Computed values

r²SCAN gives B2 N1 P1 [P4̄m2] (uniaxially strained by -1% along [001]) an E_strain of 1.373 meV atom⁻¹ and a σ (uniaxial, tension positive) of -4.761 GPa.
HSE predicts that Al3 As1 Ga2 P4 [Imm2] (under 8 GPa pressure) has a calculated bandgap of 2.02 eV.
PBEsol+DMFT gives Fe1 Mn1 Si2 Y1 [I4̄m2] a max. long-lived d moment (PM state) of 2.029 Bohr magnetons and a largest instantaneous d-shell moment m_inst of 2.610 Bohr magnetons.
GGA-PBEsol gives Al4 Ir2 Ti1 [R3̄m] a DOS near E_F (about ±0.2 eV) of 0.344 states/eV per atom, a modulus of rigidity (Hill average) of 65.23 GPa, a modulus of elasticity (Hill average) of 173.7 GPa, an elastic stiffness c11 of 286.3 GPa, an elastic stiffness c12 of 164.3 GPa and an elastic stiffness c13 of 86.49 GPa.
HSE predicts that Cd5SeTe4 [R3m] (-1% biaxial strain in the (0001) plane) (remark: without LO-TO splitting) has a top zone-centre optical mode of 185 cm-1.
r²SCAN gives Ba2 Cr1 O6 Sb1 [Fm3̄m] (+0.75% equibiaxial strain in (111)) a largest local magnetic moment (spin contribution) of 2.589 Bohr magnetons, an E_strain of 1.632 meV atom⁻¹ and an average in-plane stress (tensile positive) of 2.620 GPa.
DFT-LDA predicts that Hf4PdIn [P2/m] has a DOS near E_F (about ±0.4 eV) of 0.802 states/eV per atom.
GGA-PBEsol gives B4 Mg1 Y1 [P6/mmm] (periodic 1/1 multilayer) an elastic stiffness c33 of 279.7 GPa, an elastic stiffness c44 of 76.98 GPa, a direction-averaged Drude plasma frequency of 4.095 eV, a basal-plane Drude plasma energy ħω_p of 4.338 eV, a Drude ħω_p (c-axis component) of 3.561 eV and a ⟨ρλ⟩ (orientational average) of 15.01 10⁻¹⁶ Ω m².
MACE-MPA-0 (machine-learned potential) gives Al1 Bi2 O6 Sc1 [R3] an E_form of -2.37 eV/atom.
r2SCAN+D3(BJ) gives zirconium(IV) telluride [R3̄m] (+0.5% equibiaxial strain in (0001)) a calculated bandgap of 0.00 eV.
HSE predicts that In1 N4 Sc2 Y1 [R3̄m] has a calculated direct band gap of 2.672 eV.
r²SCAN predicts that K2 Mg1 P2 Sr1 [P4̄m2] (lattice fixed to that of K₂CaMgP₂) has a calculated direct band gap of 2.024 eV.